Computed values

According to RPBE, diffusion of the Ti vacancy along the (113) twin boundary in C54 TiSi2 (with a the shortest axis and c the longest) (remark: not checked against measurements) has an energy change on moving the defect from bulk TiSi₂ to the boundary (negative if energetically favourable) of -1.45 eV.